Calculated properties

CrMnFe2 (space group Immm) by r²SCAN+SOC => magnetic anisotropy constant 0.76 MJ/m³, magnetic anisotropy energy 0.059 meV per magnetic atom, magnetic anisotropy field 1.4 T, magnetic hardness parameter 0.71, bound on the energy product 375 kJ/m³